First-principles data

Task: estimate the MACE-MPA-0 (machine-learned potential) result for Al2In2SbAs3 (P-4m2, No. 115) (+0.75% uniaxial strain along [001]) (remark: without LO-TO splitting).
Answer: top zone-centre optical mode 318 cm-1

Task: estimate the PET-OMAD-S (machine-learned potential) result for Pt2Ta (I4/mmm, No. 139) (remark: without LO-TO splitting).
Answer: top zone-centre optical mode 177 cm-1

Task: estimate the r2SCAN meta-GGA result for TiVSi2C4 (P3m1, No. 156) (remark: without LO-TO splitting).
Answer: top zone-centre optical mode 853 cm-1

Q: What does HSE06 hybrid DFT give for In2S (Cmcm, No. 63) (-1.5% biaxial strain in the (001) plane) (remark: without LO-TO splitting)?
A: The top zone-centre optical mode is 167 cm-1.

Task: estimate the HSE06 hybrid DFT result for WNb3 (Pm-3n, No. 223) (remark: without LO-TO splitting).
Answer: top zone-centre optical mode 244 cm-1

Q: What does r2SCAN meta-GGA give for Ga2RhAl3 (Immm, No. 71) (remark: without LO-TO splitting)?
A: The top zone-centre optical mode is 338 cm-1.

Task: estimate the PET-OMAD-S (machine-learned potential) result for SrGeNb2O8 (C2/m) (-2% biaxial strain in the (001) plane) (remark: without LO-TO splitting).
Answer: top zone-centre optical mode 896 cm-1

Q: What does GGA-PBEsol give for MoC (Cmcm, No. 63) (at 12 GPa) (remark: without LO-TO splitting)?
A: The top zone-centre optical mode is 590 cm-1.

Q: What does PET-OMat-S (machine-learned potential) give for NiCoZrSi2 (I-4m2, No. 119) (-1% uniaxial strain along [001]) (remark: without LO-TO splitting)?
A: The top zone-centre optical mode is 480 cm-1.

Task: estimate the GGA-PBEsol result for VPt (Pm-3m) (on the lattice of VRu) (remark: without LO-TO splitting).
Answer: top zone-centre optical mode 189 cm-1

Q: What does HSE06 hybrid DFT give for SrCoO6I (P312) (remark: without LO-TO splitting)?
A: The top zone-centre optical mode is 738 cm-1.

Task: estimate the PET-MAD-S 1.6 (machine-learned potential) result for GaRh7 (Fm-3m, No. 225) (+2.4% uniaxial strain along [001]) (remark: without LO-TO splitting).
Answer: top zone-centre optical mode 265 cm-1

Q: What does GGA-PBEsol give for Cd3SnTe4 (R-3m) (on the lattice of Pb3SnTe4) (remark: without LO-TO splitting)?
A: The top zone-centre optical mode is 110 cm-1.

Task: estimate the DFT-LDA result for Ba3BeN2O (P4/mmm) (remark: without LO-TO splitting).
Answer: top zone-centre optical mode 1209 cm-1

Task: estimate the HSE06 hybrid DFT result for AlNi3Ti2 (P4/mmm, No. 123) (on the lattice of Ti2Ru3Al) (remark: without LO-TO splitting).
Answer: top zone-centre optical mode 268 cm-1

Q: What does PET-OMat-S (machine-learned potential) give for NiFeLa2O6 (R-3, No. 148) (remark: without LO-TO splitting)?
A: The top zone-centre optical mode is 593 cm-1.

Q: What does HSE06 hybrid DFT give for InNaRb2Br4 (P2/m, No. 10) (remark: without LO-TO splitting)?
A: The top zone-centre optical mode is 118 cm-1.

Q: What does rVV10 give for Zn3Sn3Te5Se (Cm, No. 8) (remark: without LO-TO splitting)?
A: The top zone-centre optical mode is 216 cm-1.

Task: estimate the GGA-PBEsol result for Ni2Pt7 (P-31m, No. 162) (at 5 GPa) (remark: without LO-TO splitting).
Answer: top zone-centre optical mode 225 cm-1

Task: estimate the GGA-PBEsol result for Pb2Ge2PAs3 (C2, No. 5) (on the lattice of Cd2Ge2PAs3) (remark: without LO-TO splitting).
Answer: top zone-centre optical mode 373 cm-1

Task: estimate the GGA-PBEsol result for Y3CoAl3Sn2 (P-62m) (remark: without LO-TO splitting).
Answer: top zone-centre optical mode 341 cm-1

Q: What does r²SCAN+D3(BJ) give for AsSI (C2/m, No. 12) (on the lattice of SbSI) (remark: without LO-TO splitting)?
A: The top zone-centre optical mode is 388 cm-1.

Q: What does PET-OMAD-S (machine-learned potential) give for In2Au2Sb (P-3m1, No. 164) (-1.5% uniaxial strain along [11-20]) (remark: without LO-TO splitting)?
A: The top zone-centre optical mode is 142 cm-1.

Q: What does PET-OMAD-S (machine-learned potential) give for IrAgCu3 (Cm) (+3.6% biaxial strain in the (001) plane, other dimensions held) (remark: without LO-TO splitting)?
A: The top zone-centre optical mode is 222 cm-1.

Task: estimate the MACE-MPA-0 (machine-learned potential) result for CoAgP (F-43m, No. 216) (on the lattice of RhCoP) (remark: without LO-TO splitting).
Answer: top zone-centre optical mode 382 cm-1

Task: estimate the r2SCAN meta-GGA result for Mo2VTiO6 (R3, No. 146) (+1.2% biaxial strain in the (0001) plane) (remark: doubtful; without LO-TO splitting).
Answer: top zone-centre optical mode 595 cm-1

Q: What does PET-MAD-S 1.6 (machine-learned potential) give for InPd7 (I4/mmm, No. 139) (+1% uniaxial strain along [100]) (remark: without LO-TO splitting)?
A: The top zone-centre optical mode is 211 cm-1.

Q: What does PET-OMat-S (machine-learned potential) give for In3AlN3As (Cm) (on the lattice of In3AlN3P) (remark: without LO-TO splitting)?
A: The top zone-centre optical mode is 634 cm-1.

Q: What does MACE-MPA-0 (machine-learned potential) give for PtCuPd4Fe2 (Cmmm, No. 65) (at 4 GPa) (remark: without LO-TO splitting)?
A: The top zone-centre optical mode is 244 cm-1.

Q: What does r²SCAN+D3(BJ) give for GeCl4 (C2/c, No. 15) (at 3 GPa) (remark: without LO-TO splitting)?
A: The top zone-centre optical mode is 465 cm-1.

Q: What does r2SCAN meta-GGA give for Ca2NI (P6_3/mmc, No. 194) (at 0.5 GPa) (remark: without LO-TO splitting)?
A: The top zone-centre optical mode is 473 cm-1.

Q: What does HISS give for SnCdO3 (Cmcm, No. 63) (remark: without LO-TO splitting)?
A: The top zone-centre optical mode is 715 cm-1.